| formula | system | functional | remark | result |
|---|---|---|---|---|
| single H atom trapped in an O vacancy in amorphous InGaZnO4, cooled at 3 K/ps | averaged over sites | hybrid DFT (HSE06) | a learned potential made the glass; not checked against measurements; leaves out levels buried in the valence band, so may be too shallow; some of its traps are shallow in r2SCAN, and may ionise in a larger cell | filled Kohn-Sham defect level relative to the conduction band minimum (charge -1) -1.04 eV |
| H_i defect in amorphous In-Ga-Zn oxide, cation ratio In:Ga:Zn = 3:1:1 | averaged over sites | DFT (r2SCAN) | a learned potential made the glass; not checked against measurements; leaves out levels buried in the valence band, so may be too shallow; some of its traps are shallow in r2SCAN, and may ionise in a larger cell | filled Kohn-Sham defect level relative to the conduction band minimum (charge -1, as a hydroxyl beside two trapped electrons) -0.19 eV |
| O vacancy in amorphous In–Ga–O with a cation ratio In:Ga of 1:2 | O site with 2 In + 1 Ga neighbours, averaged over 6 sites | hybrid DFT (HSE06) | a learned potential made the glass; probably too shallow; leaves out levels buried in the valence band; some of its traps are shallow in r2SCAN, and may ionise in a larger cell | filled Kohn-Sham defect level relative to the conduction band minimum (charge 0) -1.89 eV |
| O vacancy capturing one H in amorphous In-Ga-O (In:Ga = 2:1) | averaged over sites | DFT (r2SCAN) | a learned potential made the glass; not checked against measurements; leaves out levels buried in the valence band, so may be too shallow; some of its traps are shallow in r2SCAN, and may ionise in a larger cell | filled Kohn-Sham defect level relative to the conduction band minimum (charge -1) -0.15 eV |